DFT results

compound	symmetry	case	functional	remark	result
cubic NaO3Cl	-	(001) surface, 9.9 Å thick layer	HISS	-	computed minimum direct band gap 7.752 eV
In3Ga2AlAs6	Pm	-	r2SCAN meta-GGA	-	lattice parameter a 7.212 Å; lattice constant b 4.164 Å; lattice constant c 10.22 Å
Y2Au2Zn2Hg	C2/m	-	r2SCAN meta-GGA	-	volume per atom 20.4 Å³/atom
U2SbN2	I4/mmm	-	DFT (PBEsol)	-	aggregate shear-wave velocity V_S 2.143 km s⁻¹; Θ_D (elastic) 273.6 K
NaCl-type MgSe	-	Te_Se, substitution level 1/27	HSE06 hybrid DFT	doubtful: it includes the strain energy of another functional's geometry	substitutional energy 1.15 eV
SrYLuF8	C2	-	DD-PBE0	-	computed energy gap 11.82 eV
Mg2YAu2	I4/mmm	Cu_Au, substitution level 1/10	HSE06 hybrid DFT	-	N(E) within ~0.4 eV of E_F 0.453 states/eV per atom
YPt6Ga	P4/mmm	neutral Pt vacancy (next to 8 Pt and 4 Y), 32-atom cell	DFT (PBEsol)	-	N(E) within ~0.4 eV of E_F 0.596 states/eV per atom
La2WN4	Fddd	(010) surface, 8.0 Å thick layer	HISS	-	computed energy gap 2.19 eV
Zr3AlN	-	(110) surface slab, thickness ~10 Å, Ga replacing the outermost Al atoms	DFT (PBEsol)	-	electron work function 3.27 eV
Ta4In	I4/m	(001) surface, 5.2 Å film	r2SCAN meta-GGA	-	specific surface energy 2.52 J m-2
WMoSiGe3	Cm	(010) surface, 6.5 Å thick layer	MACE-MPA-0 (machine-learned potential)	-	specific surface energy 2.02 J m-2